First-principles data

We ran r²SCAN ΔSCF on a metal with a share of the trapped electrons at interstitial H (charge -1; with two electrons trapped on metals) in low-density a-InGaZnO₄ model with ρ = 4.75 g·cm⁻³ (remark: not checked against measurements; a learned potential made the glass; without the cell's charged background, about 0.2 eV higher per unit of positive charge; some sites may ionize in a larger cell; some sites aren't minima in HSE06; most sites include a lasting rearrangement of the glass; most sites are probably less stable than at charge +1) and found that its ΔE_B(Ga 2p) relative to the Ga average in the defect-free film (mean of 6 sites where the atom is Ga) is -0.76 eV, its lowest Ga 2p binding energy shift among 6 Ga sites with respect to the Ga average in the defect-free film is -1.06 eV and its Ga 2p binding energy minus its mean over Ga atoms in the defect-free film, highest of 6 sites where the atom in question is Ga is -0.52 eV. We ran HSE on a vanadium-for-In substitution in bixbyite In₂O₃ (charge +1, spin 1/2, on the In site with 6 O at a mean 2.19 Å, about C2 symmetry, nucleus: In with 6 O at 2.15 to 2.35 Å, 3.37 Å from the atom with the most spin, mean of 2 alike) (remark: the isotropic part lacks core polarization) and found that its smallest-magnitude principal component of the indium-115 hyperfine interaction is 39.2 MHz, its principal ¹¹⁵In hyperfine coupling constant of intermediate magnitude is 39.4 MHz and its principal ¹¹⁵In hyperfine coupling constant of largest magnitude is 41.7 MHz. When the transition state for conversion of AlH(CH₃)₂ and CH₃SH into AlH(CH₃S)(CH₃) and CH₄ by homogeneous vapor-phase protonolysis (on the S = 0 spin surface) is calculated with ωB97X-D3(BJ), the imaginary frequency magnitude is 1203 cm^-1, the aluminum–hydrogen interatomic distance for the additional bond joining the reactants is 1.84 angstrom, the MBO(Al–H) for the additional bond between reactants 1 and 2 is 0.15 and the Hirshfeld charge of the first reactant fragment is -0.07 e. When a carbon dangling bond with three silicon back bonds near the interface between SiO₂ and the polar surfaces of 4H-SiC (0.8 Å into the 4H-SiC from interface 2, the C face, (000-1), of 4H-SiC against SiO2, total charge 0, reaction: C• + NH3 → C-NH2 + H) is calculated with LC-ωPBE + transition-state theory with a kT/h prefactor (remark: one path at one site in one model; not checked against measurements), the log10 of the ZPE-corrected forward rate constant in s⁻¹ at 125 °C is -9.8, the log10 of the ZPE-corrected forward rate constant in s⁻¹ at 400 °C is -0.3, the zero-point-corrected log10 of the reverse reaction rate in s⁻¹ at 125 °C is -1.7 and the zero-point-corrected log10 of the reverse reaction rate in s⁻¹ at 400 °C is 4.5. We ran RPBE//rev-vdW-DF2 on the reaction Pt(CH3)2(cod)* + O* → Pt(CH2)(CH3)(cod)* + OH* on Pt(111) (cod: 1,5-cyclooctadiene) (remark: a lower path, on which other bonds change too, may exist; a much lower path may exist) and found that its barrier height from the separately adsorbed reactants is 1.35 eV. We ran DD-r²SCAN on Au on Si's site next to interstitial O in diamond cubic Si (space group Fd-3m) (in its lowest form at each charge) and found that its V_rel (q = 0) is 13.4 Å³, its lowest (most negative or least positive) strain derivative of the formation energy among defect orientations, (001) biaxial tension, q = 0 is -164 meV/%, its (dE_f/dε_∥)_max over orientations, (001) biaxial strain, tension positive, q = 0 is 13 meV/%, its strain derivative of the defect formation energy for uniaxial stress along [110] (tensile strain positive), charge state 0, minimum over defect orientations is -143 meV/% and its strain derivative of the defect formation energy for uniaxial stress along [110] (tensile strain positive), charge state 0, maximum over defect orientations is 8 meV/%. When the Ti_Si–Hᵢ complex in β-Si₃N₄ (space group P6₃/m) (spin-polarized, total moment 1 μB at charge state -2 and 0 μB at charge state -3, not the lowest-energy structure but a metastable one at charge state -2) is calculated with HISS (remark: a lower electronic state was found; the pair isn't bound at some charges; such values missed their lab check), the luminescence band width at 0 K for capture of a hole by the defect with charge -3 is 0.68 eV. When the reaction Zn-O + H2 → Zn-H + H-O of one molecule with one Zn-O bond in glassy ZnSnO₃ (for the bond with the lowest-energy transition state found) is calculated with PBE0-D3(BJ) on r²SCAN+rVV10 geometries (remark: barely checked against measurements; a learned potential made the glass; probably about 0.2 eV too low, to judge by coupled cluster on molecules; the search is unsure in glasses with a metal; reducing the cations instead may be far more favourable; the molecule may have easier ways to react), the E_a (from the molecule's lowest state next to the bond) is 0.37 eV. We ran r²SCAN ΔSCF on r²SCAN+rVV10 geometries on a C atom (bonded to 2 H, O and C; one of 3 alike) of intact adsorbed (3-aminopropyl)triethoxysilane on bare Mo(110) (coverage 0.65 per nm²) (remark: not checked against measurements) and found that its core-level C 1s binding-energy shift (relative to C bonded to 2 H, O and C in gaseous APTES, after adding the adsorbate-free surface's work function) is -0.60 eV, its initial-state part of the C 1s shift (relative to C bonded to 2 H, O and C in gaseous APTES, after adding the adsorbate-free surface's work function) is 1.94 eV and its final-state (screening) part of the C 1s shift (relative to C bonded to 2 H, O and C in gaseous APTES, after adding the adsorbate-free surface's work function) is -2.54 eV. When an O atom (bonded to 1 P at 1.60 Å and 1 Ge at 1.75 Å with an angle of 141°; bonded to the added P; 3.5 Å into the amorphous GeO2 from the interface) at a Ge dangling bond (backed by three O) with P in place of the Ge (charge 0; 5.1 Å into the amorphous GeO2 from the interface) in a stack of nitrided GeO2 on Ge(001) is calculated with HSE (remark: one small model of the interface), the ground-state IAO charge of O is -0.83 e. We ran r²SCAN on a V_Si-2H complex near the Si₂N₂O/Si(001) interface (at a depth of 3.5 Å in the Si from interface 1) (remark: one site in one model; a broken-symmetry spin state; includes a wider rearrangement of the stack; not checked against measurements) and found that its binding energy against dissociation into 2 free H atoms (positive = bound), with charge 0 conserved is 6.92 eV. We ran PBEsol ΔSCF on r²SCAN+rVV10 geometries on a surface Ta atom (bonded to 5 N, and to N of the adsorbate; 0.5 Å below the adsorbate-free surface's top heavy atom) beside intact adsorbed N2 on clean, distorted cubic TaN(100) surface (θ = 0.65 nm⁻²) (remark: its lab check passed, but had no case like this; the thin slab distorts; the surface is metastable, as it has a lower form; the slab is probably too thin, so it may be 0.4 eV off; its calibration, in a metal, may not carry over) and found that its Ta 4f7/2 binding energy (referenced to the Fermi level, calibrated to one measured line) is 23.64 eV. We ran DD-r²SCAN on a vacancy of Al in theta-Al2O3 (space group C2/m) (on the Al site with 4 O neighbours at a mean 1.77 Å, net spin 3 μB at charge 0 and 2 μB at charge -1) (remark: the spin is unsure; such barriers missed their lab check, and real ones can be far lower) and found that its ΔE_b for h⁺ capture (Marcus), initial charge state -1 is 0.06 eV. We ran harmonic transition-state theory on RPBE//rev-vdW-DF2 on the reaction Si3H8* → SiH3SiH2SiH2* + H* on Si-terminated C54-TiSi2(111) precovered with 3.9 (Cp) per nm² (simulation cell of 1.82 nm² in the surface plane) (remark: the layer has a lower arrangement that the search missed; the barrier may be too high, as the path starts above the reactants' lowest state; the barrier may be too low, as DFT didn't follow the whole path) and found that its log10(s_r) at 300 °C, with s_r the reactive sticking coefficient without blocking by the layer is -31.5. When the Be_Al–Mg_Al complex in w-AlN (charge -1, spin 1/2, about Cs symmetry, nucleus: N with 4 Al at 1.88 to 1.90 Å, 2.92 Å from the atom with the most spin, mean of 2 alike) is calculated with r²SCAN on HSE06 geometries, the spin-up minus spin-down electron count in the atom's Voronoi cell is 0.033 electrons. We ran r²SCAN ΔSCF on an O atom (neighbours Ga at 1.87 Å (which has 5 O), Ga at 2.10 Å (5 O), In at 2.14 Å (6 O), In at 2.26 Å (5 O); 2.49 Å from the defect) at an O vacancy with one H 2.3 Å away (charge -1; as H on metal; the missing O was bonded to 1 In and 3 Ga; the metals nearest to the vacant site are Ga at 1.6 Å, Ga at 1.7 Å, Ga at 2.3 Å, In at 2.7 Å and Ga at 3.3 Å) in amorphous InGaO_x (In/Ga = 1/2) (remark: not checked against measurements; a learned potential made the glass; metals trap two of the electrons, and in HSE06 such forms are almost never as stable as charge +1; without the cell's charged background, about 0.2 eV higher per unit of positive charge) and found that its O 1s XPS binding energy shift vs. the mean over O atoms in the defect-free film is -0.95 eV. We ran rev-vdW-DF2 on the reaction Si2H6* → SiH3SiH2* + H* on Co/Si-terminated CoSi(100) precovered with 3.4 CH2CHCH2 per nm² (1.17 nm² cell) (remark: the layer rearranges into a higher form than its reference, and a lower one may exist) and found that its breaking Si-H bond distance at the TS is 2.27 angstrom, its imaginary frequency of the transition state (magnitude, rigid slab) is 469 cm^-1, its net QTAIM charge on the adsorbate in the transition state is -0.13 e and its E_ZPE(TS) − E_ZPE(IS) is -0.06 eV. We ran PBEsol on HSE06 geometries on a Ge dangling bond (backed by three Ge) (charge +1; 0.3 Å into the Ge from the interface; nearest its centre are Ge at 0.0 Å, O at 1.8 Å and Ge at 2.5 Å) in a stack of Al₂O₃/Ge(001) (remark: atoms' shifts narrowly missed their lab check; one small model of the interface; includes a wider rearrangement of the stack) and found that its initial-state shift in the 2p binding energy of one germanium atom caused by the defect centered 4.0 Å away is 0.28 eV, its initial-state ΔBE(Ge 2p) due to the defect (single atom, lower ΔBE of 2 site types 4.1 Å from defect center) is 0.30 eV, its defect-induced initial-state Ge 2p binding-energy shift for one atom 4.1 Å from the defect center (higher-valued of 2 site types at that distance) is 0.40 eV and its initial-state shift in the 1s binding energy of one oxygen atom caused by the defect centered 4.1 Å away is -0.33 eV. We ran PBE0-D3(BJ)//ωB97X-D3(BJ) on the gas-phase oxidative addition of HBr to Mo(CO)₅ to form MoHBr(CO)₅ (remark: the same calculation in ωB97M-V missed its lab check on activation energies; part of the path wasn't followed, so the barrier may be higher) and found that its 298 K enthalpy of the transition structure for elementary step 2 of 2 on the singlet PES relative to infinitely separated reactants is -39.4 kJ/mol. We ran ωB97M-V/SMD//B3LYP-D4 with no outer waters on the aqueous conversion of [Ca(C6H5O2)(H2O)5]⁺ (pentagonal bipyramidal, singlet, ligand bound by 1 phenolic O and 1 phenolic OH, protonated at coordinated phenolic O) to [Ca(C6H5O2)(H2O)6]⁺ (dodecahedral, singlet, ligand bound by 1 phenolic O and 1 phenolic OH, protonated at coordinated phenolic O) (balanced by liquid water; ligand, in any protonation state: catecholate) (remark: not checked against measurements) and found that its standard Gibbs energy change at 25 °C is 5.3 kJ/mol. When the bimolecular gas-phase exchange W(CH₃)₃F₃ + Al(CH₃)₃ → W(CH₃)₄F₂ + Al(CH₃)₂F is calculated with ωB97X-D3(BJ), the internuclear separation of the reacting W–F bond in the first reactant is 1.86 angstrom, the MBO of the reacting W–F bond in reactant 1 is 1.04, the Hirshfeld charge of W in the first reactant is 0.80 e, the length of the reacting Al–C bond in the second reactant is 1.96 angstrom, the MBO of the reacting Al–C bond in reactant 2 is 1.05 and the Hirshfeld charge on Al in the second reactant is 0.59 e. We ran HSE on the Sc_Hf–Y_Zr complex in ordered Hf₀.₅Zr₀.₅O₂ (space group Pc) (polar orthorhombic phase, Hf and Zr in alternate (001) planes, charge -1, spin 1/2, about C1 symmetry, nucleus: O with 2 Hf at 2.04 to 2.24 Å and 1 Zr at 2.18 Å, 2.45 Å from the atom with the most spin) (remark: this charge is never the stable one) and found that its integrated p spin density inside the atomic PAW sphere is 0.137 electrons. When the gas-phase reaction LaCp2(NEt2) → LaCp2 + NEt2 is calculated with a collision-limit estimate on ωB97M(2)//PBE0-D3(BJ) (remark: not checked against measurements), the upper limit of log10 k∞ (k∞ in s⁻¹) at 200 °C is -17.5, the upper limit of log10 k∞ (k∞ in s⁻¹) at 300 °C is -10.9 and the upper limit of log10 k∞ (k∞ in s⁻¹) at 400 °C is -6.2. We ran r²SCAN on an O atom (bonded to 2 Ga and 1 Zn; 2.81 Å from the defect) at interstitial H (charge -1; as H on metal; nearest metals Ga at 1.7 Å, Ga at 1.8 Å, Zn at 2.7 Å, Zn at 3.0 Å and Ga at 3.1 Å) in amorphous GaZnO_x (Ga/Zn = 2/1) (remark: such values missed their lab check; a learned potential made the glass; usually not the lowest form at this charge) and found that its ¹⁷O quadrupolar coupling constant C_Q is 5.26 MHz and its asymmetry parameter η of the electric field gradient tensor is 0.78.